| formula | space group | functional | volume [Å³ per atom] |
|---|---|---|---|
| Hf6TeS | I222 | HSE06 | 20.6 |
| BaSr3Pt4In8 | Cm | PBEsol | 24.3 |
| Ti2NiAs | P21/m | r2SCAN+rVV10 | 14.7 |
| NaSnF2Br | P21/m | LDA | 19.3 |
| InBiSb | P63/mmc | r2SCAN | 29.6 |
| Co5PtAl2 | Amm2 | EAM (force field) | 12.5 |
| LuSc5IrO12 | P1 | HSE06 | 11.5 |
| VIr2TeSe5 | Cm | PBEsol | 20.0 |
| Rb2NbVO2I8 | P-1 | rev-vdW-DF2 | 32.2 |
| Ru4IrNiAl4 | P4mm | PBEsol | 13.0 |
| ZnSc2Se4 | Fd-3m | rev-vdW-DF2 | 24.0 |
| ScZrSe3 | P-6c2 | mBEEF | 24.9 |
| MoCoNi2Si5 | Imm2 | PBEsol | 13.3 |
| Ti3RePd10Cu2 | Pmmm | SevenNet-l3i5 (machine-learned potential) | 14.9 |
| Mo6CuPt | Pm-3 | GAM | 15.3 |
| BaZrNb2O8 | P-3m1 | PBEsol | 17.9 |
| Sc4BiTe3 | Pmmm | PET-OMat-S (machine-learned potential) | 26.1 |
| Ca2Mg3La | P4/mmm | r2SCAN+SOC | 31.5 |
| BaPbHfNbO6 | F-43m | PBEsol | 13.7 |
| Sc3Rh2Ag | P4/mmm | PET-OMat-S (machine-learned potential) | 18.0 |
| K2LaReN4 | I-4 | r2SCAN | 20.1 |
| Cu3AgCd2I8 | C2 | r2SCAN | 34.5 |
| ThTlTe2Br | P21/m | PET-OMat-S (machine-learned potential) | 41.2 |
| La2Ir3Hg | R-3m | HSE06 | 20.0 |